ZnO in the NaCl (B1) structure containing 4.17% lithium and 4.17% indium on the metal sites, zero stress, one Zn44Li2In2O48 special quasirandom structure (SQS) by r²SCAN (remark: not checked against measurements) -> a-axis lattice parameter 4.280 angstrom
rock salt Ga0.75Sc0.25N with La on 2.08% of the cation sites, stress-free, one quasi-random Ga35Sc12LaN48 cell by LDA (remark: not checked against measurements) -> a-axis lattice parameter 4.285 angstrom
HfO2 (polar orthorhombic Pca2₁) doped with Pb on 6.25% of the cation sublattice and charge-balanced by vacancies on 3.12% of O sites, zero stress, one Hf30Pb2O62 special quasirandom structure (SQS) by HSE (remark: not checked against measurements) -> a-axis lattice parameter 5.279 angstrom, b 5.029 angstrom, lattice constant c 5.100 angstrom
cubic (B1) AlN with 8.33% cation-site Mg and 8.33% anion-site O substitution, zero stress, one Al44Mg4N44O4 special quasirandom structure (SQS) by r2SCAN+rVV10 (remark: not checked against measurements) -> a-axis lattice parameter 4.052 angstrom
ZnO in the NaCl (B1) structure containing 4.17% sodium and 4.17% scandium on the metal sites, zero stress, one Zn44Na2Sc2O48 special quasirandom structure (SQS) by r2SCAN+rVV10 (remark: not checked against measurements) -> a-axis lattice parameter 4.272 angstrom
(N, F) co-doped rutile TiO2 with 1 N and 1 F on O sites in 8 formula units, space group Cm, lowest-energy configuration sampled, fully relaxed at zero pressure, a ≤ b in the parent rutile frame by LDA (remark: not checked against measurements) -> cell length a 4.564 angstrom, lattice constant b 4.564 angstrom, lattice parameter c 2.939 angstrom, volume per formula unit 30.61 Å³, maximum deviation of the cell angles from 90° 0.8 degrees
Sr5Ti4O13 member of the Ruddlesden-Popper homologous series, stress-free, space group Ccc2, the ideal Ruddlesden-Popper cell's axes a ≤ b by GGA-PBEsol -> cell length a 3.886 angstrom, lattice constant b 3.886 angstrom, lattice parameter c 35.825 angstrom, volume per formula unit 270.47 Å³
layered hexagonal AlN, held flat, in-plane cell vectors of the wurtzite phase's (0001) plane scaled by -2% biaxial strain by GGA-PBEsol (remark: not checked against measurements) -> a-axis lattice parameter 3.051 angstrom, lattice constant c 4.505 angstrom